Simulation summary

DFT-r2SCAN gives Ti₃C (P-6m2) an energy of formation of -0.5 eV/atom.

r2SCAN+rVV10 predicts that ordered Ga₁.₅Al₀.₅Se₃ (P2/m) has an energy of formation of -0.7 eV/atom.